Calculated properties

Within DD-r²SCAN + one-dimensional multiphonon theory with HSE06 coupling, Bi incorporated on the Si sublattice (Bi_Si) in beta-silicon nitride (net magnetization 0 μB (q = -1), 1 μB (q = -2)) (remark: it has rearranged away from the named sites; other routes probably dominate; such values missed their lab check badly, and real capture can be far faster) is found to have a direct multiphonon-emission cross section for conduction-band electron capture at room temperature, q = -1 of 4.9e-21 cm².
Within r²SCAN + one-dimensional multiphonon theory with HSE06 coupling, Se on O's site in monoclinic HfO2 (P21/c) (on the O site with 3 Hf neighbours at a mean 2.08 Å, net spin 0 μB at charge +4 and 1 μB at charge +3, in a metastable form at charge +4) (remark: it has rearranged away from the named sites; one charge is never the lowest (negative U); other routes probably dominate; such values missed their lab check badly, and real capture can be far faster) is found to have a direct multiphonon-emission cross section for conduction-band electron capture at room temperature, q = +4 of 1.6e-22 cm².
Within HSE06 + one-dimensional multiphonon theory, an O interstitial defect (Oᵢ) in hexagonal gallium nitride (spin state with total moment 1 μB for defect charge -1 and 0 μB for defect charge -2, metastable form of the defect at charge -1) (remark: one charge is never the lowest (negative U); the carrier changes its orbital on the way; depends on where the coupling is taken; such values missed their lab check badly, and real capture can be far faster) is found to have a direct multiphonon-emission cross section for conduction-band electron capture at room temperature, q = -1 of 1.3e-18 cm², a direct multiphonon-emission cross section for conduction-band electron capture at 150 K, q = -1 of 3.7e-19 cm², a direct multiphonon-emission cross section for conduction-band electron capture at 450 K, q = -1 of 2.2e-18 cm², a nonradiative electron capture coefficient at room temperature, direct multiphonon emission, for a center initially in charge state -1 of 3.4e-11 cm³/s and an activation energy of the electron capture cross-section near 300 K, charge state -1 of 0.04 eV.
Interstitial H in zinc-blende InP (F-43m) (net spin 1 μB at charge 0 and 0 μB at charge -1, in a metastable form at charge 0) was studied in DD-r²SCAN + one-dimensional multiphonon theory with HSE06 coupling (remark: one charge is never the lowest (negative U); such values missed their lab check badly, and real capture can be far faster), where its direct multiphonon-emission cross section for conduction-band electron capture at room temperature, q = 0 equals 6.4e-16 cm².
Within r²SCAN + one-dimensional multiphonon theory with HSE06 coupling, Mo incorporated on the Si sublattice (Mo_Si) in 4H-silicon carbide (P6₃mc, no. 186) (at the k site of Si, total magnetic moment 2 μ_B for q = 0 and 3 μ_B for q = -1) (remark: the spin is unsure; one charge would lose its carrier to a band; depends on where the coupling is taken; such values missed their lab check badly, and real capture can be far faster) is found to have a direct multiphonon-emission cross section for conduction-band electron capture at room temperature, q = 0 of 2e-17 cm².
Interstitial O (Oᵢ) in low quartz (silica) (spin state with total moment 1 μB for defect charge -1 and 0 μB for defect charge -2, metastable form of the defect at charge -2) was studied in HSE06 + one-dimensional multiphonon theory (remark: from an extrapolated curve; other routes probably dominate; such values missed their lab check badly, and real capture can be far faster), where its hole capture cross section by direct multiphonon emission at room temperature for the defect in charge state -2 equals 2e-24 cm², its hole capture cross section by direct multiphonon emission at 450 K for the defect in charge state -2 equals 1.5e-23 cm², its direct multiphonon rate coefficient for hole capture at room temperature into the defect with initial charge q = -2 equals 1.1e-17 cm³/s and its local Arrhenius activation energy of the cross-section for capturing a hole at charge -2, near 300 K equals 0.10 eV.
The vacancy–H complex (V_Ge–Hᵢ) in alpha-germanium (net magnetization 1 μB (q = 0), 0 μB (q = -1)) was studied in HISS + one-dimensional multiphonon theory with HSE06 coupling (remark: the spin is unsure; a lower electronic state was found; from an extrapolated curve; near or past the s-wave limit, so it only shows fast capture; such values missed their lab check badly, and real capture can be far faster), where its hole capture cross section by direct multiphonon emission at room temperature for the defect in charge state -1 equals 5.8e-14 cm².
As incorporated on the O sublattice (As_O) in beta-gallium(III) oxide (C2/m, no. 12) (at the O site with 3 Ga neighbors (average distance 1.87 Å), spin moment 1 μB in the +2 charge state and 0 μB in the +1 charge state, with the +2 charge state in a metastable structure) was studied in DD-r²SCAN + one-dimensional multiphonon theory with HSE06 coupling (remark: one charge is never the lowest (negative U); from an extrapolated curve; other routes probably dominate; depends on where the coupling is taken; such values missed their lab check badly, and real capture can be far faster), where its direct multiphonon-emission cross section for conduction-band electron capture at room temperature, q = +2 equals 1.2e-24 cm².
Within HISS + one-dimensional multiphonon theory with HSE06 coupling, Co incorporated on the Zr sublattice (Co_Zr) in monoclinic zirconium dioxide (P2₁/c, no. 14) (net magnetization 4 μB (q = -1), 3 μB (q = -2)) (remark: the host also self-traps holes; from an extrapolated curve; other routes probably dominate; depends on where the coupling is taken; such values missed their lab check badly, and real capture can be far faster) is found to have a hole capture cross section by direct multiphonon emission at room temperature for the defect in charge state -2 of 3.1e-17 cm².
Within DD-r²SCAN + one-dimensional multiphonon theory with HSE06 coupling, a vacancy of Si next to interstitial Li in diamond cubic Si (Fd-3m) (net spin 3 μB at charge 0 and 2 μB at charge -1) (remark: the spin is unsure; the carrier changes its orbital on the way; from an extrapolated curve; such values missed their lab check badly, and real capture can be far faster) is found to have a direct multiphonon-emission cross section for conduction-band electron capture at room temperature, q = 0 of 1.9e-16 cm².
Within HSE06 + one-dimensional multiphonon theory, Mn on Ga's site in InGaZnO4 (P2/m) (with its cations ordered, net spin 4 μB at charge 0 and 5 μB at charge -1) (remark: such values missed their lab check badly, and real capture can be far faster) is found to have a direct multiphonon-emission cross section for conduction-band electron capture at room temperature, q = 0 of 2.7e-20 cm², a direct multiphonon-emission cross section for conduction-band electron capture at 150 K, q = 0 of 4.5e-23 cm², a direct multiphonon-emission cross section for conduction-band electron capture at 450 K, q = 0 of 4.7e-19 cm², a nonradiative electron capture coefficient at room temperature, direct multiphonon emission, for a center initially in charge state 0 of 6.2e-13 cm³/s and an activation energy of the electron capture cross-section near 300 K, charge state 0 of 0.21 eV.
Within r²SCAN + one-dimensional multiphonon theory with HSE06 coupling, P incorporated on the Si sublattice (P_Si) in zircon-type hafnium silicate (net magnetization 1 μB (q = 0), 0 μB (q = -1)) (remark: one charge is never the lowest (negative U); it has rearranged away from the named sites; one vibration describes it poorly; other routes probably dominate; depends on where the coupling is taken; such values missed their lab check badly, and real capture can be far faster) is found to have a hole capture cross section by direct multiphonon emission at room temperature for the defect in charge state -1 of 8.6e-17 cm².
Ru incorporated on the Ga sublattice (Ru_Ga) in zincblende gallium phosphide (F4̄3m, no. 216) (net magnetization 2 μB (q = -1), 3 μB (q = -2)) was studied in HISS + one-dimensional multiphonon theory with HSE06 coupling (remark: the spin is unsure; such values missed their lab check badly, and real capture can be far faster), where its direct multiphonon-emission cross section for conduction-band electron capture at room temperature, q = -1 equals 9.6e-19 cm².
Ni incorporated on the Al sublattice (Ni_Al) in wurtzite aluminum nitride (P6₃mc, no. 186) (net magnetization 2 μB (q = -1), 1 μB (q = -2)) was studied in HISS + one-dimensional multiphonon theory with HSE06 coupling (remark: other routes probably dominate; such values missed their lab check badly, and real capture can be far faster), where its direct multiphonon-emission cross section for conduction-band electron capture at room temperature, q = -1 equals 6.2e-21 cm².